{"compound": "ScSe", "space_group": "Fm-3m", "system": "on the lattice of ScS", "method": "PBE", "density of states within about 0.2 eV of the Fermi level [states/eV per atom]": 0.507, "mean Fermi velocity [10⁵ m/s]": 7.467, "shear modulus (Hill average) [GPa]": 56.95, "Young's modulus (Hill average) [GPa]": 151.3, "elastic constant C11 [GPa]": 359.6, "elastic constant C12 [GPa]": 41.23}
{"compound": "ordered W0.5Mo0.5Se2", "system": "isolated sheet", "method": "PBE", "lattice constant a [Å]": 3.319, "lattice constant b [Å]": 5.749, "mean distance to the nearest neighbour [Å]": 2.543, "height between the outermost atoms [Å]": 3.349}
{"compound": "Fe3 O4", "space_group": "F-43m", "method": "r2SCAN", "bulk modulus [GPa]": 199, "experiment": "Fe3 O4 (magnetite, spinel, Fd-3m): bulk modulus = 187 GPa (298 K, isothermal, K' fixed at 4, high-pressure X-ray diffraction)"}
{"compound": "C1 Cs1 P1 Ti2", "space_group": "P4mm", "method": "PET-MAD-S 1.6 (machine-learned potential)", "bulk modulus [GPa]": 45}
{"compound": "Ta2GeSn", "space_group": "P3m1", "method": "WC", "density of states within about 0.2 eV of the Fermi level [states/eV per atom]": 1.326, "mean Fermi velocity [10⁵ m/s]": 3.164}
{"compound": "ordered Hf0.2Zr0.8O2", "space_group": "R-3m", "system": "at 20 GPa", "method": "PBEsol", "electron effective mass [m_e]": 0.73}
{"compound": "Mo1 O9 W2", "space_group": "Cmmm", "system": "+1% biaxial strain in the (001) plane, other dimensions held", "method": "PBE", "mean distance to the nearest neighbour [Å]": 1.923, "shortest distance from Mo to its first shell of neighbours [Å]": 1.915, "longest distance from Mo to its first shell of neighbours [Å]": 1.928}
{"compound": "Cl1 Hg2 P1", "space_group": "R3m", "method": "PBE+D3", "calculated band gap [eV]": 0.00}
{"compound": "Al4 Co3 Rh1", "space_group": "Im-3m", "method": "PBE", "formation energy [eV/atom]": -0.70}
{"compound": "Ge2 S5 Sb2", "space_group": "Cm", "method": "mBJ+SOC", "calculated smallest direct gap [eV]": 0.741}
{"compound": "Nb1 Se2 Te2 Zr1", "system": "isolated sheet", "method": "PBEsol", "remark": "doubtful", "work function [eV]": 4.62}
{"compound": "ordered Ge1.5Si1.5N4", "space_group": "Pm", "method": "PET-MAD-S 1.6+D3(BJ) (machine-learned potential)", "volume [Å³/atom]": 11.2}
{"compound": "C1 Si3", "space_group": "P3m1", "method": "PBE", "volume [Å³/atom]": 14.8}
{"compound": "RbYOTe", "space_group": "Pmm2", "system": "-2.25% biaxial strain in the (001) plane, other dimensions held", "method": "PET-OMat-S+D3(BJ) (machine-learned potential)", "energy relative to the unstrained cell [meV/atom]": 8.675, "mean in-plane stress, positive in tension [GPa]": -1.950}
{"compound": "Pb1 Se1 Sn1 Te1", "space_group": "P4/mmm", "system": "-1.5% biaxial strain in the (001) plane", "method": "PBE", "volume [Å³/atom]": 30.8}
{"compound": "Ba1 Ge1 Pt1", "space_group": "P213", "method": "r2SCAN", "remark": "doubtful: it includes the strain energy of another functional's geometry", "formation energy [eV/atom]": -1.00}